{"compound": "PtSbSe", "space_group": "Pmn21", "system": "(100) surface, 10.2 Å film", "method": "r²SCAN", "work function [eV]": 4.81}
{"compound": "hexagonal Ti2MoAlC2", "space_group": "P63mc", "system": "In_Al, substitution level 1/8", "method": "r²SCAN", "substitution energy E_sub [eV]": 0.44}
{"compound": "orthorhombic ZrIr2Si(0 0 1) surface", "space_group": "Cmcm", "system": "13.8-Å-thick slab", "method": "r²SCAN", "work function [eV]": 4.44}
{"compound": "orthorhombic Ti5Pt3", "space_group": "Cmmm", "system": "Pd_Pt (next to 4 Pt and 8 Ti), substitution level 1/12", "method": "WC", "density of electronic states g(E) within roughly 0.4 eV on either side of the Fermi level [states/eV per atom]": 1.315}
{"compound": "orthorhombic Ti2VMo5N4", "space_group": "Pmm2", "system": "Vac_N^0 (next to 5 Mo and 1 V), relative to the pure elements, supercell of 24 atoms", "method": "PET-OMat-S (machine-learned potential)", "E_f [eV]": 1.01}
{"compound": "tetragonal HfZr4Zn3", "space_group": "P4/mmm", "system": "Ta_Zr (next to 4 Hf, 4 Zn and 4 Zr), substitution level 1/16", "method": "N12", "remark": "doubtful: it includes the strain energy of another functional's geometry", "substitution energy E_sub [eV]": 0.80}
{"compound": "tetragonal Ru2NiCuAl2", "space_group": "P4mm", "system": "V_Ni^0, relative to the pure elements, supercell of 24 atoms", "method": "r²SCAN", "E_f [eV]": 1.25}
{"compound": "Co11Pb3Si2", "space_group": "P4/mmm", "method": "GGA-PBEsol", "net spin moment [μ_B/atom]": 0.57}
{"compound": "GdBi2O4Cl", "space_group": "P4/mmm", "system": "S substituting for O, 1 in 16", "method": "r²SCAN", "total spin moment m_s of the cell [Bohr magnetons]": 28, "maximum local spin moment [Bohr magnetons]": 6.747}
{"compound": "tetragonal MgIrZn", "space_group": "I4mm", "method": "GGA-PBEsol", "elastic Debye temperature θ_D [K]": 332.7}
{"compound": "tetragonal TaPdZn2", "space_group": "P4/mmm", "method": "r²SCAN", "unit-cell parameter a [Å]": 2.908, "unit-cell edge length c [Å]": 7.018, "ρ [g/cm3]": 11.70, "mean nearest-neighbour distance [Å]": 2.660, "shortest nearest-neighbor distance [Å]": 2.616}
{"compound": "hexagonal ScNi6P4", "space_group": "P-6m2", "method": "HSE12s", "density of electronic states g(E) within roughly 0.4 eV on either side of the Fermi level [states/eV per atom]": 0.291}